PET-MAD, on structures that it relaxed and DFT didn't predicts that the (40-3) surface of Ti2BC (space group C2/m) (remark: on (40−3), nearest to Ti) has a barrier to splitting adsorbed H2O by a learned potential, which relaxed the structures of 0.22 eV and a transition-state energy for splitting H2O by a learned potential, which relaxed the structures of -1.02 eV.
r2SCAN meta-GGA predicts that zinc selenite(001) surface (space group Pnma, No. 62) has an ionization energy of 6.87 eV.
r2SCAN meta-GGA predicts that CaCoRuSi2 (space group Cmme) has an energy of formation of -0.65 eV/atom.
r2SCAN+rVV10 gives NdSI (space group Pca21) a shear modulus of 20 GPa and a Young's modulus of 53 GPa.
r2SCAN meta-GGA predicts that Al23VTe12S24(01-1) surface (space group P1, No. 1) (remark: may be polar) has a surface energy of 0.60 J/m2.
DFT (PBEsol) predicts that BaPtSi (space group P213) has a shear modulus of 29 GPa and a Young's modulus of 79 GPa.
r2SCAN+rVV10 gives AgAsSe (space group Pnma, No. 62) a density of 5.78 g/cm³, an energy above competing phases of 48 meV/atom, a cohesive energy of 3.04 eV/atom and a states at Fermi level of 0.08 per eV per atom.
r2SCAN meta-GGA gives Co8NiCu6 intermetallic (space group P-3m1, No. 164) a density of 9.14 g/cm³, an energy above competing phases of 13 meV/atom, a cohesive energy of 4.38 eV/atom and a states at Fermi level of 0.56 per eV per atom.
r2SCAN meta-GGA gives the titanium vanadium oxide Ti3VO6 (space group Cc, No. 9) a shear modulus of 79 GPa and a Young's modulus of 209 GPa.
r2SCAN meta-GGA predicts that Ba2Ti2Si3O12 (space group P213, No. 198) has a bulk modulus of 106 GPa.
r2SCAN meta-GGA predicts that SrPb6Cu2Se2S6 (space group P1, No. 1) has an energy of formation of -0.76 eV/atom.
r2SCAN meta-GGA gives MgPdTeO6 (space group P321) an energy of formation of -1.35 eV/atom.
r2SCAN+D4 gives 1T-tantalum(IV) selenide a density of 8.35 g/cm³ and a states at Fermi level of 0.54 per eV per atom. In experiments on it, the density is 8.569 g/cm³ (1T).
HSE06 hybrid DFT gives (NH4)4Rb4NaCd6InF24 (space group P-1) a theoretical band gap with spin-orbit coupling of 5.28 eV.
r2SCAN+rVV10 predicts that a neutral In vacancy in LiIn5Se8 (space group P-42m) has a change of the net moment by a vacancy of 1 μB.
the study of adsorption in HSE06 (starting from r2SCAN's structures) predicts that a (111)-oriented surface of NiSn2 intermetallic (space group Fm-3m, No. 225) has an adsorption energy of H by HSE06 of -0.01 eV.
r2SCAN meta-GGA gives strontium zincate (space group P3121, No. 152) an energy of formation of -2.30 eV/atom.
r2SCAN+rVV10 gives MnC4O5N (space group C2/c) a theoretical band gap of 2.58 eV.
r2SCAN meta-GGA gives a neutral Fe vacancy in TaFeOsAl intermetallic (space group F-43m, No. 216) (Fe-rich conditions) a defect formation energy of 1.33 eV.
r2SCAN meta-GGA predicts that the rubidium potassium silicide RbKSi2 (space group P-42c, No. 112) has a theoretical band gap of 1.62 eV.
r2SCAN meta-GGA predicts that a (001)-oriented surface of titanium indium aluminum nitride Ti4InAlN2 (space group Pmmn, No. 59) has a work function of 3.92 eV.
r2SCAN meta-GGA gives lithium metaborate (space group P3121, No. 152) an energy of formation of -2.43 eV/atom. Measurements on LiBO2 (P21/c) find a formation enthalpy of -246.7 kcal/mol (298 K).
r2SCAN meta-GGA gives RhSb (space group Pnma) an energy of formation of -0.52 eV/atom.
r2SCAN meta-GGA predicts that Ag4TiGe3Te8(02-21) surface (space group R-3m, No. 166) has a surface energy of 0.29 J/m2.
DFT (PBEsol) predicts that NbNi6IrPt3ZnAl8 (space group Imm2, No. 44) has a theoretical band gap of 0.00 eV.
r2SCAN+rVV10 gives RbSiF5 (space group P212121) a volume of 14.0 Å³/atom.
DFT (PBEsol) gives the magnesium palladium telluride MgPd3Te6 (space group P-31m, No. 162) an energy of formation of -0.38 eV/atom.
r2SCAN meta-GGA predicts that YAlSi (space group Cmcm) has a net moment of 0.00 μB/atom.
r2SCAN meta-GGA predicts that a (211)-oriented surface of thorium molybdenum oxide Th2MoO5 (space group I4/m, No. 87) has a surface energy of 1.43 J/m2.
r2SCAN+rVV10 gives a (100)-oriented surface of mercury thallium indium phosphide HgTlIn2P4 (space group I-42m, No. 121) a surface energy of 0.48 J/m2.
r2SCAN meta-GGA predicts that interstitial H in InAl3N4 (space group Pmn21) (remark: may include the filling of a band) has a binding energy of one added H atom of -2.40 eV.
r2SCAN+U gives the iron aluminum molybdenum oxide FeAl8Mo7O24 (space group Pm, No. 6) a shear modulus of 63 GPa and a Young's modulus of 164 GPa.